amorphous InGaZnO4 of low density (5.24 g/cm³), In atom (neighbours O at 2.03, 2.09, 2.16, 2.20 and 2.29 Å; nearest metal Ga at 2.95 Å), defect-free, quenched sample 7
functional: r2SCAN ΔSCF
remark: not checked against measurements; a learned potential made the glass
E_B(In 3d) − ⟨E_B(In 3d, defect-free film)⟩: 0.03 eV